[DFT-HSE06] ordered Ga₀.₁₂₅Al₀.₈₇₅P (Pm), +1% uniaxial strain along [010]: calculated minimum direct band gap = 2.452 eV